Formula & System & Theory & Remark & Effective coordination number of Mg & Largest displacement of Mg from its ideal site [Å] & Mean bond length of Ta [Å] & Shortest bond of Ta [Å] & Effective coordination number of Ta & Largest displacement of Ta from its ideal site [Å] \\
\hline
perovskite BaZrO$_{3}$ with 1 Mg and 2 Ta both substituting for Zr per 8 formula units & lowest arrangement found, stress-free, space group P4/mmm & r2SCAN+rVV10 & not checked against measurements; its symmetry isn't settled & 5.8 & 0.00 & 1.999 & 1.969 & 6 & 0.00 \\